Calculated properties

## Cd2 O7 Sb2 (Fd3̄m)
r²SCAN results
volume: 12.4 Å³/atom

## As1 Cr1 K1 O6 (P1̄)
r2SCAN+rVV10 results
bulk modulus: 38 GPa

## C5 N10 Sc2 Zn2 (P1̄)
PBE results
density: 2.87 g/cm³
energy above competing phases: 57 meV/atom
cohesive energy: 5.78 eV/atom

## lanthanum copper arsenide (La₃Cu₃As₄) (C2/m)
r2SCAN+rVV10 results
magnetic moment: 0.00 μB/atom